Calculated properties

When an In atom (neighbours O at 2.03, 2.08, 2.13 and 2.14 Å; nearest metal Zn at 2.94 Å; 2.15 Å from the defect) at an O vacancy (charge +2; the missing O was bonded to 4 In; nearest metals In at 2.1 Å, In at 2.2 Å, In at 2.4 Å, In at 2.8 Å and Zn at 3.0 Å) in amorphous In-Zn mixed oxide with a molar In-to-Zn ratio of 1:2 is calculated with LAK ΔSCF on r²SCAN geometries (remark: not checked against measurements; a learned potential made the glass; includes a lasting rearrangement of the glass; without the cell's charged background, about 0.2 eV higher per unit of positive charge), the core-level In 3d binding-energy shift (relative to its element's mean in the defect-free film) is 0.54 eV.
We ran PBEsol ΔSCF on r²SCAN geometries on a hydrogen–vacancy defect pair (H$_{\mathrm{i}}$–V$_{\mathrm{In}}$) in IGZO (P2/m) (Ga and Zn ordered in rows, charge -2, on the In site with 6 O at 2.15 to 2.21 Å, atom: In with 6 O at 2.06 to 2.32 Å, 3.2 Å from the defect) (remark: such values missed their lab check, which had only other elements) and found that its core-level In 3d binding-energy shift (relative to the same site in the perfect crystal) is -0.91 eV and its core-level In 3d binding-energy shift (relative to the mean over In's sites in the perfect crystal) is -0.93 eV.
We ran LAK ΔSCF on r²SCAN geometries on the metal atom (of those within 4 Å) whose 1s level changes most at interstitial H (charge +1) in amorphous In-Zn mixed oxide with a molar In-to-Zn ratio of 1:1 (remark: not checked against measurements; a learned potential made the glass; without the cell's charged background, about 0.2 eV higher per unit of positive charge; most sites include a lasting rearrangement of the glass) and found that its core-level In 3d binding-energy shift (relative to its element's mean in the defect-free film, mean over 8 sites where that is In) is 0.16 eV, its core-level In 3d binding-energy shift (relative to its element's mean in the defect-free film, lowest of 8 sites where that is In) is 0.00 eV, its core-level In 3d binding-energy shift (relative to its element's mean in the defect-free film, highest of 8 sites where that is In) is 0.43 eV, its core-level In 3d binding-energy shift (relative to its element's mean in the defect-free film, mean over the 4 sites where it's bonded to 5 O) is 0.15 eV and its core-level In 3d binding-energy shift (relative to its element's mean in the defect-free film, mean over the 4 sites where it's bonded to 6 O) is 0.17 eV.
When an In atom (neighbours O at 2.08, 2.11, 2.21, 2.23 and 2.43 Å; H at 1.87 Å; nearest metal In at 3.11 Å; 1.87 Å from the defect) at interstitial H (charge -1; as H on metal; nearest metals In at 1.9 Å, In at 2.2 Å, In at 2.6 Å, In at 3.2 Å and In at 3.3 Å) in amorphous mixed oxide of indium, gallium and zinc in the atomic proportions 10:1:1 is calculated with HSE06 ΔSCF on r²SCAN geometries (remark: not checked against measurements; a learned potential made the glass; usually not the lowest form at this charge; without the cell's charged background, about 0.2 eV higher per unit of positive charge), the core-level In 3d binding-energy shift (relative to its element's mean in the defect-free film) is -0.19 eV.